DFT results

a-Al2O3 with OH coverage of 7.2 nm⁻², S atom (bonded to O and Al of the surface; accepting an H bond from O) of reacted atomic S (turned into HOS (with OH from the slab, on Al)), adsorbed at an areal density of 0.90/nm² / r²SCAN ΔSCF on r²SCAN+rVV10 geometries (remark: not checked against measurements; one small patch, and a learned potential made the glass; the surface is metastable, as it has a lower form; other products may be lower) / initial-state contribution to the S 2p3/2 core-level shift relative to S bonded to 2 H in gas-phase H2S: 0.05 eV
fully oxygen-covered TiN(111), with the O adatoms extending the N sublattice and a third of them carrying H, S atom (in CH3O3S, which has no bond to the surface; bonded to 3 O and C; accepting an H bond from O) of reacted MeSO3H (split into CH3O3S (with no bond to the surface) and H (on O)), adsorbed at an areal density of 1.08/nm² / r²SCAN ΔSCF on r²SCAN+rVV10 geometries (remark: not checked against measurements; an idealized termination; other products may be lower) / initial-state part of the S 2p3/2 shift (relative to S bonded to 3 O and C in gaseous MeSO3H, after adding the adsorbate-free surface's work function): -1.30 eV
hydroxylated hexagonal La2O3(0001) (10.0 OH/nm²), S atom (in C2H5S; bonded to C, and to 2 La of the surface; accepting an H bond from O) of the adsorbed product of the step OH* + EtSH → SEt* + H2O, adsorbed at an areal density of 0.83/nm² / r²SCAN ΔSCF on r²SCAN+rVV10 geometries (remark: not checked against measurements; one of several forms of this termination; the surface is metastable, as it has a lower form; the product may have lower forms) / initial-state part of the S 2p3/2 shift (relative to S bonded to H and C in gaseous EtSH): -2.10 eV